First-principles data

Crystal; System; Theory; Remark; E_em for hole capture at q = -1 (vertical, if radiative) [eV]; E_opt (vertical), hole photoionization to the valence band from charge 0 [eV]
monoclinic HfO2; Rh substitutional on Hf, total magnetic moment 1 μB for q = 0 and 0 μB for q = -1; HSE06 hybrid DFT; "the host also self-traps holes; such energies were too low in their lab check"; 1.00; 2.63